Simulation summary

| crystal | symmetry | method | remark | energy of mixing from SnPbGe2Se4 and SnPbGe2S4 in the Pm structure [meV/atom] |
|---|---|---|---|---|
| Sn2Pb2Ge4SeS7 | Cm | PET-OMat-S (machine-learned potential) | doubtful: it includes the strain energy of another functional's geometry | 6.954 |
| SnPbGe2Se2S2 | Pm | LDA | doubtful: it includes the strain energy of another functional's geometry | -10.38 |